With r2SCAN meta-GGA, we obtain for NaHf2(AsO4)3 (R-3c) an elastic constant (C11) of 173 GPa, an elastic constant (C12) of 81.8 GPa, an elastic constant (C13) of 53.2 GPa, an elastic constant (C33) of 103 GPa, an elastic constant (C44) of 47.3 GPa and an elastic constant (C14) of -6.9 GPa.

With r2SCAN+rVV10, we obtain for NiP2S6 (C2) an elastic constant (C44) of 4.2 GPa, an elastic constant (C55) of 8.4 GPa, an elastic constant (C66) of 37.9 GPa, an elastic constant (C15) of -0.6 GPa, an elastic constant (C25) of -0.6 GPa and an elastic constant (C35) of 0.3 GPa.

Calculations on ZrPd$_{6}$Ga (P4/mmm) with r2SCAN meta-GGA yield an elastic constant (C11) of 241 GPa, an elastic constant (C12) of 152 GPa, an elastic constant (C13) of 148 GPa, an elastic constant (C33) of 236 GPa, an elastic constant (C44) of 93.2 GPa and an elastic constant (C66) of 86.0 GPa.

With r2SCAN+U, we obtain for YFeCrO$_{5}$ (P2$_{1}$/c) an elastic constant (C46) of -0.8 GPa.

With r2SCAN+rVV10, we obtain for SrCaZnSbP (Cmc2$_{1}$) an elastic constant (C44) of 25.8 GPa, an elastic constant (C55) of 30.2 GPa and an elastic constant (C66) of 30.7 GPa.

With r2SCAN+U, we obtain for BaHoFe$_{2}$O$_{5}$ (Pmma) an elastic constant (C11) of 247 GPa, an elastic constant (C12) of 164 GPa, an elastic constant (C13) of 70.3 GPa, an elastic constant (C22) of 269 GPa, an elastic constant (C23) of 72.8 GPa and an elastic constant (C33) of 201 GPa.

With r2SCAN meta-GGA, we obtain for Na$_{5}$YMo$_{4}$O$_{16}$ (I4$_{1}$/a) an elastic constant (C11) of 93.6 GPa, an elastic constant (C12) of 34.6 GPa, an elastic constant (C13) of 40.6 GPa, an elastic constant (C33) of 85.1 GPa, an elastic constant (C44) of 24.3 GPa and an elastic constant (C66) of 22.1 GPa.

With r2SCAN meta-GGA, we obtain for orthorhombic Sm$_{2}$TiO$_{5}$ an elastic constant (C11) of 194 GPa, an elastic constant (C12) of 92.4 GPa, an elastic constant (C13) of 106 GPa, an elastic constant (C22) of 245 GPa, an elastic constant (C23) of 118 GPa and an elastic constant (C33) of 221 GPa.

Calculations on Sr3Au4P2 (C2/m) with r2SCAN meta-GGA yield an elastic constant (C46) of -2.2 GPa.

With r2SCAN+rVV10, we obtain for CaY$_{2}$Se$_{4}$ (P2/m) an elastic constant (C11) of 102 GPa, an elastic constant (C12) of 24.2 GPa, an elastic constant (C13) of 29.4 GPa, an elastic constant (C22) of 102 GPa, an elastic constant (C23) of 24.2 GPa and an elastic constant (C33) of 68.7 GPa.

With r2SCAN+rVV10, we obtain for C7H10Al3FNO12P3 (P-1) an elastic constant (C44) of 21.7 GPa, an elastic constant (C55) of 23.0 GPa, an elastic constant (C66) of 20.2 GPa, an elastic constant (C14) of 5.7 GPa, an elastic constant (C15) of -7.1 GPa and an elastic constant (C16) of 6.4 GPa.

With r2SCAN meta-GGA, we obtain for Pd$_{4}$PtSn (Cmmm) an elastic constant (C44) of 83.2 GPa, an elastic constant (C55) of 49.4 GPa and an elastic constant (C66) of 78.1 GPa.

Calculations on Sc4GeC2S (P-6m2) with r2SCAN meta-GGA yield an elastic constant (C11) of 237 GPa, an elastic constant (C12) of 68.4 GPa, an elastic constant (C13) of 51.7 GPa, an elastic constant (C33) of 255 GPa and an elastic constant (C44) of 80.2 GPa.

With r2SCAN+rVV10, we obtain for Y$_{3}$Sn$_{5}$Bi$_{2}$ (Cmmm) an elastic constant (C11) of 98.7 GPa, an elastic constant (C12) of 46.1 GPa, an elastic constant (C13) of 63.9 GPa, an elastic constant (C22) of 80.7 GPa, an elastic constant (C23) of 41.5 GPa and an elastic constant (C33) of 96.3 GPa.

Calculations on MoPt2-type CrNi$_{2}$ with r2SCAN meta-GGA yield an elastic constant (C11) of 336 GPa, an elastic constant (C12) of 150 GPa, an elastic constant (C13) of 52.5 GPa, an elastic constant (C22) of 267 GPa, an elastic constant (C23) of 136 GPa and an elastic constant (C33) of 360 GPa.

Calculations on La$_{2}$RhSn$_{4}$ (Amm2) with r2SCAN meta-GGA yield an elastic constant (C44) of 31.0 GPa, an elastic constant (C55) of 35.9 GPa and an elastic constant (C66) of 39.1 GPa.

Calculations on Hf$_{9}$Mo$_{4}$Ni (P6$_{3}$/mmc) with r2SCAN meta-GGA yield an elastic constant (C11) of 216 GPa, an elastic constant (C12) of 106 GPa, an elastic constant (C13) of 116 GPa, an elastic constant (C33) of 232 GPa and an elastic constant (C44) of 55.3 GPa.

Calculations on CsPrMo$_{2}$O$_{8}$ (Pccm) with r2SCAN meta-GGA (remark: elastically unstable) yield an elastic constant (C44) of -1.1 GPa, an elastic constant (C55) of 30.4 GPa and an elastic constant (C66) of 12.6 GPa.

Calculations on Sc$_{3}$O (P6$_{3}$22) with r2SCAN meta-GGA yield an elastic constant (C11) of 157 GPa, an elastic constant (C12) of 65.1 GPa, an elastic constant (C13) of 46.4 GPa, an elastic constant (C33) of 190 GPa and an elastic constant (C44) of 48.6 GPa.

Calculations on MnIn2Se2S2 (C2) with r2SCAN+rVV10 yield an elastic constant (C11) of 72.8 GPa, an elastic constant (C12) of 30.8 GPa, an elastic constant (C13) of 12.1 GPa, an elastic constant (C22) of 49.4 GPa, an elastic constant (C23) of 27.4 GPa and an elastic constant (C33) of 54.9 GPa.

With r2SCAN+rVV10, we obtain for RbPb$_{2}$Br$_{5}$ (I4/mcm) an elastic constant (C11) of 41.6 GPa, an elastic constant (C12) of 22.2 GPa, an elastic constant (C13) of 11.6 GPa, an elastic constant (C33) of 24.4 GPa, an elastic constant (C44) of 11.8 GPa and an elastic constant (C66) of 19.0 GPa.

With r2SCAN meta-GGA, we obtain for Ca$_{5}$Ga$_{2}$N$_{4}$ (Cmce) an elastic constant (C11) of 151 GPa, an elastic constant (C12) of 40.9 GPa, an elastic constant (C13) of 37.7 GPa, an elastic constant (C22) of 146 GPa, an elastic constant (C23) of 40.1 GPa and an elastic constant (C33) of 139 GPa.

With r2SCAN+rVV10, we obtain for C$_{11}$H$_{21}$O$_{2}$P (P$\bar{1}$) an elastic constant (C11) of 14.7 GPa, an elastic constant (C12) of 6.0 GPa, an elastic constant (C13) of 7.1 GPa, an elastic constant (C22) of 23.9 GPa, an elastic constant (C23) of 6.9 GPa and an elastic constant (C33) of 21.0 GPa.

Calculations on NaSr$_{3}$PdO$_{6}$ (R$\bar{3}$c) with r2SCAN meta-GGA yield an elastic constant (C11) of 176 GPa, an elastic constant (C12) of 78.8 GPa, an elastic constant (C13) of 59.7 GPa, an elastic constant (C33) of 179 GPa, an elastic constant (C44) of 55.9 GPa and an elastic constant (C14) of -0.6 GPa.